Simulation summary

[r2SCAN] La8Ir3Te4Se in R-3m, La_{Ir}[0] center, 32-atom cell: average displacement of first-nearest-neighbor atoms away from the defect site = 0.260 Å, maximum host-atom displacement = 0.604 Å
[PBEsol] Fe3RhSb8 in P2/m, neutral Fe vacancy (site 2 of 2), 24-atom cell: average displacement of first-nearest-neighbor atoms away from the defect site = -0.029 Å, maximum host-atom displacement = 0.114 Å
[r2SCAN] K4BeAs2 in R-3m, V_{Be}[0] center, 49-atom cell: average displacement of first-nearest-neighbor atoms away from the defect site = -0.729 Å, maximum host-atom displacement = 0.729 Å
[r2SCAN] ordered Cd0.2Hg0.8S0.4Se0.6 in Imm2, Cd_{Hg}[0] center (site 2 of 4), 30-atom cell: average displacement of first-nearest-neighbor atoms away from the defect site = -0.020 Å, maximum host-atom displacement = 0.020 Å
[r2SCAN+D3(BJ)] InGa2TeSe2 in P3m1, neutral Ga vacancy (next to 1 In and 3 Se), 48-atom cell: average displacement of first-nearest-neighbor atoms away from the defect site = -0.506 Å, maximum host-atom displacement = 1.153 Å
[r2SCAN] Mg4GaSn3 in P4/mmm, Ga_{Sn}[0] center (site 1 of 2), 32-atom cell: average displacement of first-nearest-neighbor atoms away from the defect site = -0.048 Å, maximum host-atom displacement = 0.073 Å
[r2SCAN] MnPd14Ga in P4/mmm, Mn_{Pd}[0] center (site 3 of 5), 32-atom cell: average displacement of first-nearest-neighbor atoms away from the defect site = -0.017 Å, maximum host-atom displacement = 0.030 Å
[r2SCAN] Sr3SeTe2 in P-3m1, V_{Se}[0] center, 24-atom cell: average displacement of first-nearest-neighbor atoms away from the defect site = 0.009 Å, maximum host-atom displacement = 0.011 Å
[r2SCAN] PdNiZn5 in P4/mmm, neutral Ni-on-Zn antisite (14-fold site), 28-atom cell: average displacement of first-nearest-neighbor atoms away from the defect site = -0.029 Å, maximum host-atom displacement = 0.086 Å
[r2SCAN] ordered ZnS0.2Se0.6Te0.2 in Cm, Te_{Se}[0] center (site 2 of 3), 30-atom cell: average displacement of first-nearest-neighbor atoms away from the defect site = 0.129 Å, maximum host-atom displacement = 0.134 Å
[PBEsol] TiCrAl6 in P4/mmm, Al_{Ti}[0] center, 32-atom cell: average displacement of first-nearest-neighbor atoms away from the defect site = 0.031 Å, maximum host-atom displacement = 0.036 Å
[rev-vdW-DF2] YHBrI in P-6m2, V_{Br}[0] center, 32-atom cell: average displacement of first-nearest-neighbor atoms away from the defect site = -0.056 Å, maximum host-atom displacement = 0.140 Å
[PBEsol] Ca2PtPd3Ga4 in P-4m2, Ca_{Pd}[0] center (5-fold site), 30-atom cell: average displacement of first-nearest-neighbor atoms away from the defect site = 0.399 Å, maximum host-atom displacement = 0.558 Å
[r2SCAN] Sr3Mg4Au4 in Immm, Mg_{Sr}[0] center (14-fold site), 33-atom cell: average displacement of first-nearest-neighbor atoms away from the defect site = -0.088 Å, maximum host-atom displacement = 0.277 Å
[r2SCAN+D3(BJ)] ScSbSe2Te in P1, V_{Sc}[0] center (next to 3 Se and 3 Te), 40-atom cell: average displacement of first-nearest-neighbor atoms away from the defect site = -0.014 Å, maximum host-atom displacement = 0.543 Å
[r2SCAN] MgSc3Fe8 in R3m, V_{Sc}[0] center (next to 12 Fe, 3 Mg and 1 Sc), 36-atom cell: average displacement of first-nearest-neighbor atoms away from the defect site = -0.004 Å, maximum host-atom displacement = 0.096 Å
[r2SCAN] Cu2In2SiS6 in Cc, neutral In vacancy (site 1 of 2), 44-atom cell: average displacement of first-nearest-neighbor atoms away from the defect site = 0.084 Å, maximum host-atom displacement = 1.193 Å
[r2SCAN] YAsTe in P4/nmm, neutral Y-on-Te antisite, 48-atom cell (remark: doubtful: the result may have an error that comes from the set-up or the analysis): average displacement of first-nearest-neighbor atoms away from the defect site = 0.106 Å
[r2SCAN] Sc2Pt9Zn in P4/mmm, V_{Pt}[0] center (site 4 of 4), 24-atom cell: average displacement of first-nearest-neighbor atoms away from the defect site = -0.035 Å, maximum host-atom displacement = 0.106 Å
[r2SCAN] Mg6Ir in Cmcm, V_{Ir}[0] center, 42-atom cell: average displacement of first-nearest-neighbor atoms away from the defect site = 0.081 Å, maximum host-atom displacement = 0.183 Å
[r2SCAN] RhCo2Al4 in R-3m, neutral Rh vacancy, 28-atom cell: average displacement of first-nearest-neighbor atoms away from the defect site = -0.022 Å, maximum host-atom displacement = 0.070 Å
[r2SCAN] ordered Ga0.5Al0.5P in Pmm2, Al_{Ga}[0] center (site 2 of 2), 48-atom cell: average displacement of first-nearest-neighbor atoms away from the defect site = 0.003 Å, maximum host-atom displacement = 0.004 Å
[r2SCAN] Ca2Pd9Bi in P4/mmm, neutral Pd vacancy (site 2 of 4), 24-atom cell: average displacement of first-nearest-neighbor atoms away from the defect site = -0.022 Å, maximum host-atom displacement = 0.160 Å
[r2SCAN] Ti3Ta2NbRu6 in I4/mmm, neutral Ta-on-Ti antisite (site 1 of 2), 24-atom cell: average displacement of first-nearest-neighbor atoms away from the defect site = 0.023 Å, maximum host-atom displacement = 0.027 Å